[PBE] half-Heusler PtTiGe (remark: doubtful: it includes the strain energy of another functional's geometry): formation energy = -0.86 eV/atom
[SCAN] Al2HfMoO8 in Cm (remark: doubtful: it includes the strain energy of another functional's geometry): formation energy = -3.03 eV/atom
[PET-MAD-S 1.6 (machine-learned potential)] Mg2Ge2C2SeS in Fmm2, #42: formation energy = -0.09 eV/atom
[PBEsol] TaNbP2 in Imm2 (remark: doubtful: it includes the strain energy of another functional's geometry): formation energy = -1.05 eV/atom
[r²SCAN] Ga2AlAsSb2 in P3m1: formation energy = -0.29 eV/atom
[LDA] TiZrSi2 in Pmn21, #31 (remark: doubtful: it includes the strain energy of another functional's geometry): formation energy = -0.92 eV/atom
[PET-MAD-S 1.6+D3(BJ) (machine-learned potential)] NbS2Cl2 in C2/m, #12, 2D slab, 1L nanosheet: formation energy = -1.26 eV/atom
[PET-OMat-S (machine-learned potential)] WGeSi in I4mm, #107: formation energy = -0.10 eV/atom
[PBE] η-Sn4Au in Ccce, #68: formation energy = -0.07 eV/atom; vs measured: Sn4Au (η, Aea2): formation enthalpy = -38.7 kJ/mol, or -0.0802 eV/atom (273 K)
[PBE] Ga6WTi in C2/m, #12: formation energy = -0.15 eV/atom
[LDA] α-PbO (remark: doubtful: it includes the strain energy of another functional's geometry): formation energy = -1.31 eV/atom; vs measured: formation enthalpy = -219.1 kJ/mol (red tetragonal)
[PBEsol] CoNa2KF6 in Fm-3m, #225: formation energy = -2.22 eV/atom
[MACE-MPA-0 (machine-learned potential)] ZrHf3N4 in Imm2, #44: formation energy = -1.76 eV/atom
[LDA] Mg4OF6 in P42/nmc, #137: formation energy = -3.48 eV/atom
[PBE] CaHfS3 in R32: formation energy = -1.72 eV/atom
[PET-MAD-S 1.6 (machine-learned potential)] InSb3Te6 in Cm, #8 (remark: doubtful: it includes the strain energy of another functional's geometry): formation energy = -0.20 eV/atom